Computed values

LAK gives niobium vanadium bromide (NbVBr6) [P-31m] (on the lattice of NbVI6) a calculated band gap of 0.50 eV.
DFT-PBEsol predicts that GaAl4N2P3 [R3m] (+1.6% biaxial strain in the (10-10) plane) has a calculated band gap of 0.00 eV.
DFT (LDA) predicts that Mg3Hg3S2Te4 [P3m1] (remark: doubtful: it includes the strain energy of another functional's geometry) has an energy of formation of -0.58 eV/atom.
DFT-PBEsol gives Zn8S6TeSe [Pm] an energy of formation of -0.71 eV/atom.
DFT-PBEsol gives Ni4Au3 intermetallic [I4/mmm] (no spin) a density of states within about 0.4 eV of the Fermi level of 1.617 states/eV per atom and an energy relative to the ferromagnetic start of 24.19 meV per Ni atom.
hybrid DFT (HSE06) predicts that BaBe2MgB2O6F2 [P-3] has a calculated smallest direct gap of 8.156 eV.
rMS-RPBEl gives magnesium cadmium mercury sulfide (MgCdHgS3) [C222] an energy of formation of -0.67 eV/atom.
MS0 gives Ni3Cu2Ga [Cmmm] (+3% uniaxial strain along [001]) a density of states within about 0.2 eV of the Fermi level of 0.585 states/eV per atom.
HISS gives CuAu-I-type PtMn (+2.25% uniaxial strain along [100]) a net moment of 0.00 μB/atom.
hybrid DFT (HSE06) gives Rh3Zn2Bi intermetallic [P-3m1] (remark: doubtful: it includes the strain energy of another functional's geometry) an energy of formation of -0.45 eV/atom.
hybrid DFT (HSE06) predicts that TiMn4In intermetallic [F-43m] (remark: doubtful) has a density of states within about 0.2 eV of the Fermi level of 0.420 states/eV per atom, a spin polarisation near the Fermi level of -6.89 % and a largest spin moment on one atom of 3.994 μB.
evGW0@r²SCAN gives KInCl3 [R3] a calculated band gap of 4.92 eV.